tetragonal AgCaCoSi₂ (I4̄m2) was studied in DFT (PBEsol), where its S-wave velocity of the polycrystalline material equals 3.096 km/s and its Debye characteristic temperature from elastic data equals 403.9 K.

Within PET-OMAD-S (machine-learned potential), Cd2SnSe3S (Cm) (Cm order with 50% unlike pairs) is found to have a S-wave velocity of the polycrystalline material of 1.656 km/s and a Debye characteristic temperature from elastic data of 183.7 K.